Simulation summary

the breakup of surface-bound TaNI$_{2}$ into surface-bound TaI$_{2}$ and N fragments on (10$\bar{1}$1)-oriented, N-terminated epsilon-phase TaN was studied in r2SCAN+rVV10//rev-vdW-DF2 (remark: this method puts whole depositions too far uphill), where its reaction energy (each species adsorbed separately) equals 1.15 eV.
Ca at an interstitial site in β-Si$_{3}$N$_{4}$ (#176) (ground-state configuration along the migration path) was studied in HSE06 hybrid DFT (remark: not checked against measurements), where its relaxation volume (charge +2, Fermi level at the valence band top) equals 4.6 Å³ and its relaxation volume (charge +2, Fermi level at the conduction band bottom) equals 9.0 Å³.
Within rev-vdW-DF2, Cl transfer from adsorbed SiClF$_{2}$ to the Si/Ti-terminated C54-TiSi$_{2}$(131) surface (unit cell with a < b < c) to give SiF$_{2}$* and Cl* (remark: not checked against measurements) is found to have a reaction energy (each species adsorbed separately) of -0.53 eV.
Within r2SCAN + Boltzmann transport with a constant relaxation time, TiBe12 (I4/mmm) (r2SCAN structure) (remark: this method missed its lab check on Hall coefficients for a constant mean free path; so anisotropic that a polycrystal's value can lie far from the mean) is found to have an ordinary weak-field Hall coefficient at 295 K (negative if electron-like) (field along a) of 1.91 ×10⁻¹⁰ m³/C, an ordinary weak-field Hall coefficient at 295 K (negative if electron-like) (field along c) of 6.30 ×10⁻¹⁰ m³/C and an ordinary weak-field Hall coefficient at 295 K (negative if electron-like) (averaged over directions) of 3.37 ×10⁻¹⁰ m³/C.